compound & system & functional & remark & final kinetic energy Ek of the atoms left behind after a 240 fs simulation [eV] & potential energy change at the end of the simulation (240 fs) [eV] & total energy absorbed by the damping that represents the bulk at the final time of 240 fs [eV] \\
\hline
Ru(0001) without adsorbates & one impact of a neutral 15 eV Ar atom, incident along the normal, on a line that passes 0.77 Å from Ru at the top and 1.30 Å from Ru 2.0 Å below the top, slab at 0 K & r²SCAN molecular dynamics & one trajectory, not a mean & 3.19 & 3.65 & 1.21 \\